First-principles data

| formula | space group | system | method | binding energy (positive if they attract) (La_Hf(0) + Y_Hf(0) → La_Hf–Y_Hf(0)) [eV] | binding energy (positive if they attract) (La_Hf(-1) + Y_Hf(-1) → La_Hf–Y_Hf(-2)) [eV] |
|---|---|---|---|---|---|
| HfO2 (hafnia) | #29 | defect pair of lanthanum on the hafnium site and yttrium on the hafnium site | DFT-r2SCAN | 0.26 | -0.12 |